Computed values

According to DFT (r2SCAN), Ag1 Cu4 Gd1 (F4̄3m) has an occupation n_4d per Ag atom of 9.8 and an Ag 4d-band center vs. E_F (occupied states) of -5.10 eV.

According to DFT (r2SCAN), La3 Pd2 Sn3 (Cmcm) has an occupation n_5s per Sn atom of 1.3, a Sn 5s-band center vs. E_F (occupied states) of -7.32 eV, an occupation n_5p per Sn atom of 2.8 and a Sn 5p-band center vs. E_F (occupied states) of -2.06 eV.

At the r2SCAN+rVV10 level, Ga2TeSe2 (I41md) shows an occupation n_4s per Ga atom of 1.1, a Ga 4s-band center vs. VBM (occupied states) of -6.80 eV, an occupation n_4p per Ga atom of 1.8, an occupation n_5s per Te atom of 1.7, a Te 5s-band center vs. VBM (occupied states) of -10.21 eV and an occupation n_5p per Te atom of 4.3.

According to DFT (r2SCAN), Eu3Ga5 (Cmcm) has an occupation n_5d per Eu atom of 1.6, a Eu 5d-band center vs. E_F (occupied states) of -2.68 eV, an occupation n_4f per Eu atom of 6.8, a Eu 4f-band center vs. E_F (occupied states) of -0.36 eV, an occupation n_4s per Ga atom of 1.0 and a Ga 4s-band center vs. E_F (occupied states) of -6.39 eV.

According to DFT (r2SCAN), C2 Cr1 Ga2 Ta3 (P3m1) has an occupation n_5d per Ta atom of 3.9, a Ta 5d-band center vs. E_F (occupied states) of -3.65 eV, an occupation n_3d per Cr atom of 5.0, a Cr 3d-band center vs. E_F (occupied states) of -2.58 eV, an occupation n_4s per Ga atom of 1.1 and a Ga 4s-band center vs. E_F (occupied states) of -6.71 eV.

According to DFT (r2SCAN), Co1 Cu1 Ga1 Nb1 (F4̄3m) has an occupation n_4s per Ga atom of 1.1, a Ga 4s-band center vs. VBM (occupied states) of -7.85 eV, an occupation n_4p per Ga atom of 2.7 and a Ga 4p-band center vs. VBM (occupied states) of -3.72 eV.

According to DFT (r2SCAN), Mg1 Zr2 (I4/mmm) has an occupation n_4d per Zr atom of 3.2 and a Zr 4d-band center vs. E_F (occupied states) of -1.38 eV.

At the r2SCAN+rVV10 level, SrCaBi (P4/nmm) shows an occupation n_6s per Bi atom of 1.8, a Bi 6s-band center vs. E_F (occupied states) of -11.07 eV, an occupation n_6p per Bi atom of 4.9 and a Bi 6p-band center vs. E_F (occupied states) of -2.57 eV.

At the r2SCAN+rVV10 level, Cl6 Cs1 Hg1 Sc1 (P312) shows an occupation n_5p per Cs atom of 6.0, a Cs 5p-band center vs. VBM (occupied states) of -6.10 eV, an occupation n_5d per Hg atom of 10, a Hg 5d-band center vs. VBM (occupied states) of -4.95 eV, an occupation n_3d per Sc atom of 1.5 and an occupation n_3p per Cl atom of 5.6.

According to DFT (r2SCAN), Rb3AcBi2O6 (P-3m1) has an occupation n_4p per Rb atom of 5.9, a Rb 4p-band center vs. VBM (occupied states) of -9.68 eV, an occupation n_6s per Bi atom of 1.4, a Bi 6s-band center vs. VBM (occupied states) of -8.09 eV, an occupation n_6p per Bi atom of 1.8 and a Bi 6p-band center vs. VBM (occupied states) of -2.47 eV.

At the DFT (r2SCAN) level, As1 Ni2 (Cmc2₁) shows an occupation n_3d per Ni atom of 8.9, a Ni 3d-band center vs. E_F (occupied states) of -2.06 eV, an occupation n_4s per As atom of 1.6, an As 4s-band center vs. E_F (occupied states) of -12.54 eV, an occupation n_4p per As atom of 3.8 and an As 4p-band center vs. E_F (occupied states) of -5.19 eV.

According to r2SCAN+U+rVV10, Na3Li3CoBr8 (R-3m) has an occupation n_3d per Co atom of 7.3, a Co 3d-band center vs. VBM (occupied states) of -3.21 eV, an occupation n_4p per Br atom of 5.7 and a Br 4p-band center vs. VBM (occupied states) of -1.50 eV.